PBEsol+D3(BJ) gives BaPb3 (R-3m) an electronic density of states near the Fermi level (within about 0.4 eV) of 0.520 states/eV per atom.
r2SCAN gives Ag2SiTe3 (Cm, monoclinic) ([100]–[010] shear strain: +2.25%) an electronic density of states near the Fermi level (within about 0.4 eV) of 0.358 states/eV per atom, an E_strain of 0.216 meV atom⁻¹ and a shearing stress (τ) of 0.099 GPa.
TM predicts that MgHfPtZn (P4/nmm, tetragonal) has an electronic density of states near the Fermi level (within about 0.4 eV) of 0.404 states/eV per atom.
PBEsol predicts that YHfPt6 (Amm2, orthorhombic) has an electronic density of states near the Fermi level (within about 0.4 eV) of 0.460 states/eV per atom and an energy per atom referenced to the P4/mmm atomic arrangement of 2.954 meV atom⁻¹.
WC gives Nb7Co6 (R-3m, rhombohedral) (at p = 16 GPa) an electronic density of states near the Fermi level (within about 0.4 eV) of 1.002 states/eV per atom.
PBEsol predicts that HfZrGa2 (C2) has an electronic density of states near the Fermi level (within about 0.4 eV) of 0.598 states/eV per atom and an energy per atom referenced to the I-4m2 atomic arrangement of 0.172 meV atom⁻¹.
PBEsol predicts that Ti2MoWAg6Al6 (Fmmm) (-2.4% uniaxial strain along [010]) has an electronic density of states near the Fermi level (within about 0.4 eV) of 0.721 states/eV per atom, an E_strain of 3.938 meV atom⁻¹ and a uniaxial stress (+ tensile, − compressive) of -3.090 GPa.
HISS+SOC gives W5SiN6 (P3m1, trigonal) an electronic density of states near the Fermi level (within about 0.4 eV) of 0.372 states/eV per atom.